OH-terminated α-cristobalite SiO₂(101) with 4.9 single Si-OH groups per nm², band of the Mo-O stretch of O bonded to Mo (one mode per cell) at the reacting site before the step O-MoOCl3* + H2S → O-MoOCl2(SH)* + HCl (earlier: MoOCl4 binds at O-H and loses Cl as HCl), computational cell 1.6 nm² in area
functional: DFT (PBEsol)
remark: not checked against measurements; rough, from few k-points
IIR per cell (in-plane, x + y): 78 km/mol